Relaxed structures from a DFT study of interstitial Au in Al2O3 (R-3c)

They can include metastable forms and reference structures, such as a clean host or a free molecule. Learned potentials proposed many of the starting structures, and made any amorphous part.

A periodic cell (Al76AuO114, charge +1), relaxed in HSE06:
191
Lattice="4.7529 10.9763 -4.3267 7.1293 -9.6043 -4.3267 -11.8822 -1.372 -4.3267" pbc="T T T"
O -0.721 -1.478 -11.879
O 1.641 0.118 -11.895
O -0.924 1.374 -11.893
Al -0.007 -0.002 -11.057
Al 0.001 -2.732 -10.566
Al -2.385 1.357 -10.581
Al 2.353 1.379 -10.586
O -3.818 -4.103 -9.787
O -1.636 -5.365 -9.745
O 0.915 -4.109 -9.736
O 3.087 -2.858 -9.729
O -1.648 -2.847 -9.737
O -4.027 -1.255 -9.746
O 0.729 -1.256 -9.728
O 5.467 -1.282 -9.741
O -1.449 0.003 -9.736
O 3.281 0.007 -9.739
O -4.03 1.265 -9.745
O 0.722 1.255 -9.737
O 5.454 1.282 -9.678
O -1.662 2.866 -9.733
O 3.064 2.874 -9.728
O -3.809 4.123 -9.737
O 0.794 4.165 -9.717
O -1.537 5.41 -9.732
Al -4.754 -5.474 -9.085
Al 0.004 -5.485 -8.894
Al -2.389 -1.369 -8.897
Al 2.372 -1.367 -8.885
Al 7.134 -1.343 -8.903
Al -4.769 2.722 -8.891
Al -0.032 2.664 -8.895
Al 4.759 2.752 -8.877
Al -2.407 6.949 -8.931
Al -0.008 5.504 -8.673
Al -4.763 -8.254 -8.438
Al -2.364 -4.098 -8.432
Al 2.37 -4.105 -8.409
Al -4.756 -0.014 -8.409
Al -0.005 -0.027 -8.411
Al 4.749 0.013 -8.404
Al 9.519 0.004 -8.406
Al -2.466 4.091 -8.395
Al 2.426 4.063 -8.402
Al -4.763 8.244 -8.415
O -3.264 -5.546 -7.686
O -5.452 -4.21 -7.677
O -0.984 -9.559 -7.556
O -3.144 -8.316 -7.551
O -5.52 -6.764 -7.648
O -0.71 -6.742 -7.572
O 1.45 -5.45 -7.563
O -0.734 -4.23 -7.565
O 4.011 -4.232 -7.564
O -3.113 -2.66 -7.569
O 1.646 -2.623 -7.571
O -5.693 -1.37 -7.6
O -0.921 -1.379 -7.576
O 3.822 -1.364 -7.58
O 8.585 -1.362 -7.579
O -3.08 -0.094 -7.625
O 1.639 -0.108 -7.572
O 6.4 -0.106 -7.579
O -5.479 1.481 -7.58
O -0.731 1.49 -7.571
O 4.008 1.488 -7.565
O 8.78 1.485 -7.572
O -3.306 2.73 -7.567
O 1.437 2.739 -7.575
O 6.204 2.751 -7.563
O -5.485 3.991 -7.577
O -0.714 4.05 -7.612
O 4.025 3.989 -7.557
O 8.776 3.993 -7.575
O 1.497 5.514 -7.601
O -7.846 5.597 -7.567
O -3.172 5.573 -7.581
O -5.674 6.87 -7.563
O -3.083 8.103 -7.572
O 6.394 -2.614 -7.548
O -0.998 6.465 -7.521
Al -7.148 -6.895 -6.757
Al -2.328 -6.864 -6.772
Al 2.379 -6.807 -6.731
Al 0.005 -2.745 -6.729
Al 4.726 -2.735 -6.736
Al 9.524 -2.724 -6.737
Al -7.125 1.367 -6.729
Al -2.393 1.356 -6.725
Al 2.379 1.355 -6.722
Al 7.128 1.379 -6.733
Al 4.806 5.45 -6.724
Al -4.789 5.474 -6.726
Al -2.44 9.643 -6.712
Al -4.734 -5.49 -6.648
Al -4.778 -2.699 -6.611
Al -0.007 5.438 -6.352
Al 2.335 -9.524 -6.265
Al -7.141 -1.364 -6.276
Al -2.372 -1.366 -6.278
Al 7.12 -1.345 -6.257
Al 0.007 -5.48 -6.247
Al 4.748 -5.505 -6.243
Al 2.37 -1.372 -6.243
Al -9.482 2.741 -6.24
Al -4.763 2.735 -6.237
Al 0.011 2.68 -6.224
Al 4.749 2.724 -6.24
Al -2.425 6.818 -6.235
Al 2.488 6.896 -6.187
Al 7.129 6.865 -6.249
O -6.306 -2.79 -5.559
O -3.998 -1.402 -5.553
O -4.005 -4.248 -5.484
O 3.102 -8.099 -5.4
O 5.673 -6.877 -5.409
O 0.91 -6.838 -5.381
O -1.674 -5.623 -5.403
O 3.11 -5.593 -5.402
O 7.856 -5.612 -5.447
O -8.794 -4.007 -5.41
O 0.736 -4.006 -5.407
O 5.467 -4.004 -5.45
O -1.432 -2.744 -5.432
O 3.294 -2.749 -5.413
O -8.781 -1.481 -5.402
O 0.734 -1.49 -5.402
O 5.467 -1.48 -5.43
O -6.413 0.138 -5.44
O -1.636 0.118 -5.419
O 3.102 0.114 -5.419
O 0.927 1.349 -5.404
O -8.589 1.382 -5.399
O -3.824 1.376 -5.414
O 5.672 1.37 -5.418
O -6.411 2.648 -5.423
O -1.643 2.65 -5.423
O 3.096 2.629 -5.411
O -4.034 4.224 -5.403
O 5.479 4.219 -5.41
O 3.288 5.465 -5.41
O 5.489 6.737 -5.395
O 0.927 9.635 -5.411
O 0.717 4.163 -5.335
O -1.475 5.484 -5.289
O 0.779 6.731 -5.345
O 3.149 8.36 -5.343
Al 4.748 -8.241 -4.571
Al -2.32 -4.078 -4.597
Al 2.381 -4.115 -4.565
Al -4.747 -0.051 -4.613
Al -9.498 0.009 -4.569
Al 0 -0.017 -4.558
Al 4.753 0 -4.573
Al -2.406 4.093 -4.534
Al 2.394 4.091 -4.537
Al 4.782 8.236 -4.541
Al 2.378 -6.868 -4.09
Al 0.013 -2.762 -4.073
Al 4.748 -2.719 -4.1
Al -7.093 1.37 -4.082
Al -2.387 1.359 -4.089
Al 2.381 1.36 -4.082
Al 4.757 5.487 -4.079
Al -0.009 5.489 -3.899
Au -4.74 -2.636 -3.384
O -0.835 -4.227 -3.266
O 3.985 -1.25 -3.295
O -3.304 0.003 -3.251
O -0.729 1.256 -3.253
O 4.017 1.268 -3.253
O -5.466 1.406 -3.251
O 1.692 -5.386 -3.229
O 3.865 -4.107 -3.229
O -2.711 -2.939 -3.202
O 1.658 -2.867 -3.24
O -0.692 -1.256 -3.236
O -5.713 -0.866 -3.234
O 1.46 0.004 -3.238
O 1.658 2.844 -3.241
O -3.092 2.86 -3.241
O -0.923 4.098 -3.203
O 3.834 4.113 -3.249
O 1.663 5.371 -3.219
Al 2.378 -1.369 -2.411
Al -2.35 -1.343 -2.403
Al 0.009 2.715 -2.409
Al 0.015 -0.006 -1.92
O 0.93 -1.372 -1.074
O -1.635 -0.106 -1.082
O 0.732 1.482 -1.078

A periodic cell (Al76AuO114, charge -1), relaxed in HSE06:
191
Lattice="4.7529 10.9763 -4.3267 7.1293 -9.6043 -4.3267 -11.8822 -1.372 -4.3267" pbc="T T T"
O -0.718 -1.507 -11.932
O 1.655 0.106 -11.935
O -0.918 1.38 -11.929
Al -0.002 -0.003 -11.155
Al 0.003 -2.762 -10.595
Al -2.364 1.382 -10.569
Al 2.383 1.368 -10.595
O -1.479 -0.102 -9.873
O 3.132 -2.88 -9.757
O 0.747 -1.293 -9.805
O 3.339 -0.02 -9.799
O 0.722 1.236 -9.792
O -1.648 2.915 -9.791
O 3.134 2.852 -9.774
O -1.627 -5.343 -9.699
O -3.831 -4.099 -9.719
O 0.926 -4.115 -9.734
O -1.649 -2.859 -9.739
O -4.049 -1.26 -9.732
O 5.497 -1.273 -9.746
O -4.015 1.26 -9.72
O 5.493 1.253 -9.74
O -3.834 4.128 -9.735
O 0.915 4.117 -9.749
O -1.641 5.388 -9.724
Al 2.423 -1.414 -8.966
Al -4.755 -5.476 -8.887
Al 0.018 -5.479 -8.875
Al -2.408 -1.387 -8.906
Al 7.132 -1.365 -8.889
Al 4.769 2.739 -8.905
Al -4.743 2.752 -8.892
Al -2.379 6.854 -8.9
Al 0.002 2.732 -8.846
Al -0.047 -0.064 -8.632
Al -4.763 -8.197 -8.484
Al -2.372 -4.113 -8.396
Al 2.376 -4.129 -8.407
Al -4.776 0.001 -8.409
Al 4.772 -0.026 -8.434
Al 9.488 0.002 -8.389
Al -2.353 4.108 -8.413
Al 2.392 4.138 -8.444
Al -4.742 8.219 -8.419
O -1.057 1.429 -7.991
O 1.864 -0.191 -7.788
O 1.531 2.769 -7.687
O -0.917 -9.611 -7.581
O -3.108 -8.348 -7.589
O -5.482 -6.726 -7.579
O -0.727 -6.738 -7.559
O -3.291 -5.475 -7.559
O 1.455 -5.492 -7.565
O -5.491 -4.222 -7.574
O -0.722 -4.228 -7.562
O 4.034 -4.239 -7.57
O 1.663 -2.66 -7.589
O -3.122 -2.641 -7.57
O 6.417 -2.63 -7.558
O -5.695 -1.373 -7.574
O -0.932 -1.407 -7.617
O 3.901 -1.418 -7.59
O 8.582 -1.356 -7.554
O -3.142 -0.145 -7.565
O 6.405 -0.111 -7.571
O -5.488 1.489 -7.572
O 4.091 1.487 -7.599
O 8.757 1.494 -7.568
O -3.332 2.769 -7.57
O 6.22 2.754 -7.566
O -5.464 4.022 -7.573
O 4.038 4.005 -7.575
O 8.768 4.006 -7.563
O -7.848 5.609 -7.566
O -3.086 5.591 -7.573
O 1.654 5.611 -7.576
O -5.658 6.847 -7.579
O -0.915 6.854 -7.574
O -3.097 8.104 -7.584
O -0.715 3.974 -7.501
Al 2.462 1.411 -6.862
Al -2.429 1.382 -6.777
Al -7.122 -6.856 -6.736
Al -2.391 -6.871 -6.738
Al 2.368 -6.858 -6.711
Al 0.017 -2.76 -6.727
Al 4.768 -2.763 -6.724
Al -4.778 -2.749 -6.732
Al 9.511 -2.715 -6.715
Al -7.138 1.392 -6.724
Al 7.128 1.379 -6.728
Al -4.735 5.487 -6.733
Al 0.018 5.503 -6.733
Al 4.758 5.488 -6.731
Al -2.378 9.597 -6.747
Au 0.288 0.665 -6.361
Al -4.754 -5.497 -6.252
Al -7.141 -1.367 -6.258
Al 2.402 -1.373 -6.283
Al -2.35 6.848 -6.261
Al 7.136 6.858 -6.255
Al 2.367 -9.607 -6.248
Al -0.009 -5.503 -6.244
Al 4.785 -5.519 -6.228
Al -2.414 -1.401 -6.247
Al 7.119 -1.368 -6.242
Al -4.77 2.755 -6.246
Al 4.761 2.764 -6.244
Al 2.381 6.853 -6.246
Al -9.487 2.798 -6.132
Al -0.029 2.89 -5.864
O 3.098 -8.122 -5.406
O 0.925 -6.864 -5.405
O 5.657 -6.852 -5.372
O -1.654 -5.6 -5.405
O 3.11 -5.6 -5.4
O 7.865 -5.559 -5.372
O 0.726 -4.058 -5.397
O -8.779 -4.005 -5.413
O -4.035 -4.009 -5.408
O 5.486 -4.001 -5.416
O -6.227 -2.751 -5.417
O -1.468 -2.759 -5.415
O 3.307 -2.751 -5.415
O 0.757 -1.611 -5.397
O -8.78 -1.484 -5.412
O -4.063 -1.506 -5.412
O 5.477 -1.478 -5.399
O -6.41 0.109 -5.413
O 3.094 0.131 -5.421
O -3.888 1.369 -5.406
O 5.665 1.385 -5.406
O -6.393 2.646 -5.391
O -1.767 2.645 -5.387
O 3.07 2.642 -5.411
O -4.039 4.235 -5.399
O 5.498 4.237 -5.416
O 0.808 4.361 -5.365
O -1.441 5.484 -5.397
O 3.323 5.501 -5.402
O 0.73 6.787 -5.41
O 5.488 6.756 -5.409
O 3.088 8.324 -5.398
O 0.906 9.6 -5.402
O -1.802 0.05 -5.315
O -8.538 1.401 -5.345
Al 4.741 -8.218 -4.556
Al -2.387 -4.114 -4.566
Al 2.381 -4.119 -4.573
Al -9.492 0.014 -4.573
Al -4.786 -0.02 -4.57
Al 4.724 0.013 -4.569
Al 4.741 8.222 -4.567
Al -2.411 4.139 -4.539
Al 2.455 4.159 -4.471
O 0.568 2.007 -4.371
Al -0.11 0.017 -4.243
Al 2.381 -6.855 -4.078
Al -4.76 -2.75 -4.094
Al 0.008 -2.778 -4.097
Al 4.747 -2.736 -4.092
Al -7.127 1.38 -4.074
Al -2.481 1.358 -4.059
Al 0.032 5.522 -4.063
Al 4.794 5.518 -4.088
Al 2.332 1.442 -4.043
O -5.504 -1.277 -3.257
O 4.006 -1.256 -3.251
O -0.897 4.102 -3.259
O 1.653 -5.376 -3.24
O -0.922 -4.128 -3.245
O 3.837 -4.112 -3.247
O -3.113 -2.858 -3.25
O 1.652 -2.868 -3.235
O -0.739 -1.338 -3.18
O -3.364 -0.034 -3.223
O 1.428 -0.005 -3.186
O -5.494 1.26 -3.233
O 4.014 1.271 -3.242
O -3.132 2.865 -3.227
O 3.931 4.187 -3.231
O 1.675 5.436 -3.216
O -0.99 1.112 -2.998
O 1.917 2.993 -3.032
Al 0.104 2.651 -2.644
Al -2.408 -1.392 -2.377
Al 2.367 -1.376 -2.402
Al -0.045 -0.011 -1.764
O 0.919 -1.385 -1.056
O 0.744 1.5 -1.109
O -1.683 -0.161 -0.996

A periodic cell (Al76AuO114, charge +1), relaxed in DD-r2SCAN (32.2% exact exchange):
191
Lattice="4.7188 10.8976 -4.2966 7.0782 -9.5354 -4.2966 -11.797 -1.3622 -4.2966" pbc="T T T"
O -0.718 -1.467 -11.796
O 1.628 0.116 -11.813
O -0.918 1.364 -11.81
Al -0.008 -0.002 -10.979
Al -0.001 -2.713 -10.493
Al -2.369 1.347 -10.508
Al 2.335 1.369 -10.513
O -1.626 -5.327 -9.677
O -3.793 -4.074 -9.718
O 0.907 -4.08 -9.667
O -1.637 -2.826 -9.669
O 3.065 -2.837 -9.661
O 5.43 -1.272 -9.675
O -3.998 -1.247 -9.677
O 0.723 -1.248 -9.66
O -1.441 0.003 -9.667
O 3.256 0.007 -9.671
O 0.717 1.246 -9.669
O -4.001 1.257 -9.677
O -1.65 2.844 -9.665
O 3.041 2.853 -9.659
O -3.784 4.092 -9.669
O -1.526 5.368 -9.665
O 5.414 1.275 -9.611
O 0.788 4.137 -9.65
Al -4.721 -5.435 -9.016
Al -2.393 6.894 -8.867
Al 0.003 -5.445 -8.831
Al -2.373 -1.36 -8.833
Al 2.354 -1.357 -8.823
Al 7.081 -1.333 -8.837
Al -0.031 2.644 -8.832
Al -4.736 2.702 -8.828
Al 4.723 2.732 -8.815
Al -0.01 5.461 -8.612
Al -4.73 -8.194 -8.38
Al -2.348 -4.069 -8.374
Al 2.351 -4.075 -8.352
Al -4.723 -0.014 -8.351
Al -0.006 -0.027 -8.353
Al -4.729 8.185 -8.357
Al 4.714 0.013 -8.347
Al 9.45 0.004 -8.349
Al 2.409 4.036 -8.343
Al -2.449 4.058 -8.338
O -5.481 -6.715 -7.595
O -3.243 -5.506 -7.63
O -5.414 -4.18 -7.622
O -3.06 -0.094 -7.569
O -0.709 4.02 -7.559
O -0.978 -9.489 -7.503
O -3.124 -8.256 -7.499
O -0.708 -6.694 -7.519
O 1.439 -5.411 -7.509
O -0.731 -4.199 -7.512
O 3.981 -4.2 -7.512
O -3.093 -2.642 -7.516
O 1.633 -2.604 -7.519
O 6.347 -2.596 -7.496
O -5.652 -1.361 -7.545
O -0.915 -1.369 -7.523
O 3.795 -1.355 -7.527
O 8.523 -1.352 -7.526
O 1.626 -0.106 -7.519
O 6.353 -0.105 -7.526
O -5.442 1.47 -7.527
O -0.727 1.478 -7.518
O 3.978 1.477 -7.512
O 8.716 1.473 -7.519
O -3.283 2.709 -7.514
O 1.427 2.721 -7.522
O 6.159 2.731 -7.509
O -5.447 3.963 -7.523
O 3.995 3.961 -7.504
O 8.712 3.965 -7.522
O -3.151 5.53 -7.53
O 1.484 5.476 -7.547
O -7.791 5.556 -7.514
O -0.994 6.414 -7.471
O -5.633 6.821 -7.51
O -3.062 8.045 -7.519
Al -7.098 -6.845 -6.709
Al -2.314 -6.814 -6.723
Al 2.361 -6.757 -6.683
Al 0.004 -2.725 -6.681
Al 4.691 -2.715 -6.688
Al 9.454 -2.705 -6.689
Al -2.377 1.346 -6.677
Al 2.361 1.346 -6.675
Al -7.076 1.357 -6.681
Al 7.075 1.369 -6.684
Al -4.756 5.435 -6.679
Al 4.77 5.411 -6.676
Al -2.423 9.577 -6.665
Al -4.702 -5.45 -6.599
Al -4.744 -2.681 -6.565
Al -0.01 5.399 -6.311
Al 2.317 -9.456 -6.222
Al 4.713 -5.464 -6.2
Al 0.006 -5.441 -6.204
Al -7.09 -1.355 -6.231
Al -2.357 -1.356 -6.233
Al 2.352 -1.362 -6.201
Al 7.068 -1.336 -6.213
Al -9.416 2.722 -6.197
Al -4.73 2.716 -6.194
Al 0.009 2.661 -6.181
Al 4.714 2.704 -6.197
Al -2.408 6.77 -6.192
Al 7.077 6.815 -6.207
Al 2.468 6.847 -6.147
O -6.263 -2.773 -5.518
O -3.971 -1.392 -5.511
O 3.079 -8.041 -5.362
O 5.63 -6.827 -5.371
O -1.664 -5.581 -5.365
O 3.087 -5.552 -5.364
O 7.799 -5.571 -5.409
O -3.978 -4.217 -5.444
O -8.732 -3.98 -5.372
O 0.731 -3.977 -5.37
O 5.427 -3.975 -5.411
O -1.422 -2.724 -5.395
O 3.268 -2.729 -5.376
O -8.718 -1.469 -5.364
O 0.728 -1.478 -5.365
O 5.428 -1.468 -5.391
O -6.369 0.137 -5.403
O -1.625 0.116 -5.381
O 3.079 0.113 -5.381
O 0.918 1.34 -5.367
O -8.53 1.373 -5.361
O -3.798 1.367 -5.375
O 5.63 1.36 -5.379
O -6.366 2.631 -5.385
O -1.632 2.631 -5.385
O 3.073 2.611 -5.373
O -4.006 4.193 -5.365
O 5.439 4.188 -5.371
O 3.262 5.426 -5.373
O 5.448 6.689 -5.357
O 0.918 9.563 -5.376
O 0.901 -6.788 -5.344
O 0.71 4.134 -5.299
O -1.466 5.444 -5.253
O 0.77 6.685 -5.311
O 3.126 8.299 -5.306
Al -2.304 -4.046 -4.564
Al -4.717 -0.046 -4.579
Al 4.713 -8.182 -4.538
Al 2.363 -4.086 -4.532
Al -9.431 0.009 -4.536
Al -0.001 -0.017 -4.525
Al 4.718 0 -4.539
Al -2.39 4.063 -4.501
Al 2.375 4.063 -4.505
Al 4.747 8.177 -4.508
Al 2.36 -6.819 -4.061
Al 4.713 -2.699 -4.073
Al -2.372 1.349 -4.06
Al -7.045 1.361 -4.054
Al 2.363 1.35 -4.054
Al 4.721 5.447 -4.051
Al 0.013 -2.741 -4.046
Al -0.011 5.449 -3.877
Au -4.711 -2.62 -3.369
O 3.955 -1.242 -3.27
O 1.679 -5.348 -3.206
O -0.829 -4.197 -3.245
O 3.837 -4.077 -3.207
O -2.691 -2.914 -3.18
O 1.645 -2.846 -3.217
O -0.686 -1.246 -3.213
O -5.674 -0.858 -3.211
O -3.281 0.002 -3.228
O 1.45 0.004 -3.215
O -0.725 1.248 -3.23
O 3.987 1.26 -3.23
O -5.428 1.399 -3.229
O -3.071 2.839 -3.218
O 1.644 2.823 -3.218
O -0.917 4.069 -3.181
O 3.806 4.083 -3.226
O 1.649 5.333 -3.197
Al 2.36 -1.36 -2.393
Al -2.331 -1.333 -2.385
Al 0.007 2.696 -2.391
Al 0.014 -0.006 -1.907
O 0.922 -1.362 -1.066
O -1.624 -0.105 -1.074
O 0.726 1.471 -1.07

A periodic cell (Al76AuO114, charge -1), relaxed in DD-r2SCAN (32.2% exact exchange):
191
Lattice="4.7188 10.8976 -4.2966 7.0782 -9.5354 -4.2966 -11.797 -1.3622 -4.2966" pbc="T T T"
O 1.642 0.105 -11.854
O -0.714 -1.496 -11.85
O -0.912 1.37 -11.847
Al -0.002 -0.004 -11.078
Al 0.002 -2.744 -10.523
Al -2.348 1.371 -10.498
Al 2.365 1.359 -10.523
O -1.469 -0.102 -9.805
O -3.805 -4.069 -9.652
O 0.918 -4.086 -9.668
O 3.109 -2.86 -9.69
O -1.637 -2.836 -9.671
O -4.02 -1.252 -9.664
O 0.742 -1.285 -9.74
O 5.457 -1.265 -9.678
O 3.313 -0.02 -9.73
O 0.715 1.227 -9.727
O 5.452 1.244 -9.672
O -3.986 1.251 -9.653
O 3.113 2.832 -9.709
O -1.636 2.891 -9.721
O -3.807 4.097 -9.668
O 0.907 4.088 -9.683
O -1.629 5.348 -9.657
O -1.616 -5.304 -9.632
Al 2.404 -1.404 -8.903
Al -4.722 -5.437 -8.825
Al 0.017 -5.44 -8.813
Al -2.39 -1.376 -8.843
Al 7.079 -1.356 -8.826
Al -4.71 2.732 -8.831
Al 0.002 2.711 -8.784
Al 4.734 2.719 -8.843
Al -2.363 6.804 -8.837
Al -0.043 -0.066 -8.576
Al -4.73 -8.139 -8.423
Al 2.358 -4.1 -8.351
Al -4.743 0 -8.352
Al 4.736 -0.025 -8.376
Al -2.336 4.076 -8.354
Al 2.374 4.107 -8.388
Al -4.709 8.16 -8.363
Al -2.355 -4.083 -8.339
Al 9.419 0.001 -8.331
O -1.044 1.41 -7.929
O 1.836 -0.191 -7.737
O -0.921 -1.391 -7.563
O 1.525 2.744 -7.644
O -0.91 -9.543 -7.529
O -3.087 -8.287 -7.537
O -5.444 -6.679 -7.526
O -0.722 -6.689 -7.508
O 1.445 -5.453 -7.513
O -3.268 -5.436 -7.508
O -5.453 -4.191 -7.521
O -0.718 -4.196 -7.509
O 4.003 -4.207 -7.518
O -3.099 -2.622 -7.517
O 1.65 -2.642 -7.537
O 6.369 -2.611 -7.506
O -5.655 -1.364 -7.522
O 3.87 -1.406 -7.538
O 8.52 -1.347 -7.501
O -3.122 -0.144 -7.513
O 6.358 -0.11 -7.519
O -5.45 1.477 -7.519
O 4.059 1.475 -7.546
O 8.692 1.482 -7.516
O -3.308 2.748 -7.518
O 6.175 2.734 -7.514
O -5.425 3.994 -7.521
O 4.008 3.977 -7.524
O 8.704 3.978 -7.511
O -3.065 5.549 -7.521
O -7.793 5.568 -7.514
O 1.641 5.569 -7.524
O -5.617 6.797 -7.528
O -0.908 6.803 -7.522
O -3.076 8.046 -7.531
O -0.71 3.942 -7.449
Al 2.442 1.401 -6.813
Al -7.072 -6.808 -6.688
Al -2.374 -6.821 -6.691
Al 2.35 -6.809 -6.664
Al -4.744 -2.73 -6.685
Al 0.016 -2.74 -6.68
Al 4.732 -2.743 -6.677
Al 9.443 -2.695 -6.667
Al -7.087 1.381 -6.676
Al -2.415 1.372 -6.73
Al 7.075 1.369 -6.68
Al -4.701 5.447 -6.687
Al 4.722 5.449 -6.684
Al 0.018 5.459 -6.686
Al -2.363 9.527 -6.7
Au 0.287 0.661 -6.311
Al 2.349 -9.539 -6.206
Al -4.721 -5.458 -6.21
Al -0.01 -5.463 -6.202
Al 4.748 -5.478 -6.186
Al -7.09 -1.358 -6.216
Al -2.398 -1.39 -6.203
Al 2.384 -1.367 -6.239
Al 7.067 -1.359 -6.199
Al -4.738 2.735 -6.204
Al 4.724 2.744 -6.202
Al -2.333 6.797 -6.219
Al 2.362 6.803 -6.204
Al 7.084 6.809 -6.213
Al -9.417 2.779 -6.09
Al -0.029 2.865 -5.807
O 3.075 -8.065 -5.369
O 0.917 -6.815 -5.368
O -1.642 -5.558 -5.369
O 3.087 -5.56 -5.363
O -8.716 -3.977 -5.376
O -4.006 -3.981 -5.371
O 0.72 -4.029 -5.36
O 5.446 -3.973 -5.378
O -6.184 -2.732 -5.38
O -1.459 -2.739 -5.378
O 3.282 -2.732 -5.378
O 0.75 -1.598 -5.363
O -8.718 -1.473 -5.376
O -4.034 -1.495 -5.375
O 5.437 -1.467 -5.362
O -6.365 0.107 -5.376
O 3.073 0.127 -5.387
O -3.864 1.358 -5.368
O 5.622 1.375 -5.369
O -6.347 2.627 -5.353
O 3.045 2.623 -5.372
O -4.011 4.203 -5.363
O 5.457 4.205 -5.379
O -1.433 5.443 -5.36
O 3.298 5.461 -5.364
O 0.723 6.738 -5.373
O 5.449 6.708 -5.373
O 3.065 8.262 -5.361
O 0.897 9.53 -5.364
O 5.616 -6.802 -5.335
O 7.808 -5.52 -5.336
O -1.787 0.05 -5.279
O -8.478 1.391 -5.307
O -1.758 2.625 -5.349
O 0.802 4.328 -5.327
Al 4.706 -8.161 -4.525
Al -2.37 -4.085 -4.533
Al 2.362 -4.09 -4.54
Al -9.424 0.014 -4.541
Al -4.753 -0.022 -4.537
Al 4.688 0.013 -4.538
Al -2.395 4.109 -4.507
Al 4.706 8.162 -4.536
Al 2.437 4.13 -4.437
O 0.553 2.001 -4.32
Al -0.113 0.026 -4.209
Al 2.363 -6.806 -4.051
Al 0.007 -2.755 -4.07
Al -4.727 -2.732 -4.066
Al 4.712 -2.717 -4.064
Al 4.76 5.479 -4.061
Al -2.466 1.348 -4.029
Al -7.077 1.37 -4.046
Al 2.31 1.435 -4.012
Al 0.03 5.483 -4.035
O 1.64 -5.338 -3.218
O -0.916 -4.097 -3.224
O 3.809 -4.083 -3.224
O -3.092 -2.838 -3.227
O 1.638 -2.846 -3.214
O -5.467 -1.27 -3.235
O -0.735 -1.327 -3.158
O 3.976 -1.248 -3.23
O -3.342 -0.036 -3.202
O 1.416 -0.004 -3.164
O -5.456 1.251 -3.211
O 3.983 1.262 -3.22
O -3.113 2.844 -3.204
O -0.892 4.074 -3.235
O 3.905 4.159 -3.208
O 1.662 5.399 -3.193
O -0.992 1.103 -2.972
O 1.908 2.973 -3.009
Al 0.101 2.636 -2.614
Al -2.392 -1.383 -2.36
Al 2.348 -1.366 -2.385
Al -0.048 -0.012 -1.752
O 0.738 1.488 -1.101
O 0.911 -1.376 -1.049
O -1.673 -0.161 -0.988
